First-principles data

r2SCAN run on Cd17LuS18 (No. 160) finished: calculated widest band gap in the vicinity of the Fermi level = 1.721 eV, calculated HOMO-LUMO energy gap ΔEHL = 0.000 eV
r2SCAN run on akimotoite (MgSiO3) (No. 148), Au atom occupying a Si lattice site, with 25% gold finished: calculated widest band gap in the vicinity of the Fermi level = 2.498 eV, calculated HOMO-LUMO energy gap ΔEHL = 0.812 eV; vs experiment: undoped MgSiO3 (enstatite, Pbca): band gap 8.8 eV (300 K, normal-incidence specular reflectance)
r2SCAN run on HgCd2Te3 (No. 156), neutral H at an interstitial site, 36 atoms per supercell finished: calculated widest band gap in the vicinity of the Fermi level = 0.344 eV, calculated HOMO-LUMO energy gap ΔEHL = 0.000 eV
TM run on IrRb3O4 (No. 139) finished: calculated widest band gap in the vicinity of the Fermi level = 2.023 eV, calculated HOMO-LUMO energy gap ΔEHL = 0.119 eV